First-principles data

* monoclinic hafnia (space group P2$_1$/c, #14), [010]–[001] shear strain: +1.5%: LMBJ electron band mass 1.53 mₑ
* wurtzite zinc selenide: GLLB-SC electron band mass 0.12 mₑ; vs observed: ZnSe (F-43m): electron mass = 0.145 m_e (single crystal, polaron mass, cyclotron resonance)
* Zr$_2$N$_2$O (space group I4/mmm, #139), under biaxial strain of +1% in the (100) plane: hybrid DFT (HSE06) (remark: doubtful) electron band mass 0.36 mₑ
* H$_8$N$_2$ClF (space group F$\bar{4}$3m, #216), at 7.5 GPa: DFT (PBEsol) electron band mass 0.43 mₑ
* BaS (space group Pm-3m), at 1.5 GPa: DFT (r2SCAN) electron band mass 0.38 mₑ
* BiSbSe3 (space group P21/m): DFT (PBEsol) electron band mass 0.11 mₑ
* LiTaTe$_2$ (space group P6$_3$/mmc, #194): mTASK electron band mass 0.43 mₑ
* ordered Ga$_{0.125}$Al$_{0.875}$P$_{0.25}$As$_{0.75}$ (space group Pm, #6), under biaxial strain of -1% in the (100) plane: DFT (r2SCAN) electron band mass 0.33 mₑ
* thortveitite-type indium germanate (space group C2/m, #12): DFT (PBEsol) electron band mass 0.24 mₑ
* Bi$_6$O$_8$S (space group R$\bar{3}$, #148): HLE16 electron band mass 0.55 mₑ
* BaAg$_2$ZrTeS$_2$Se (space group P1, #1): DFT (PBEsol) (remark: doubtful) electron band mass 0.69 mₑ
* C10H4N4S4 (space group P21/c), at 6 GPa: HSE06+D3 electron band mass 2.70 mₑ
* BaAl2Ga2O7 (space group P63/m), at 6 GPa: DFT (PBEsol) electron band mass 0.37 mₑ
* ordered FeAsTe$_{0.5}$Se$_{0.5}$ (space group P$\bar{1}$, #2): DFT (PBEsol) electron band mass 1.11 mₑ
* TlH$_2$N (space group P2$_1$/m, #11), under biaxial strain of +1% in the (001) plane: r2SCAN-L (remark: doubtful: a label or description may not fit the structure that was computed) electron band mass 0.36 mₑ
* C$_7$H$_8$P$_4$Te (space group P2$_1$, #4): r2SCAN+D4 electron band mass 3.99 mₑ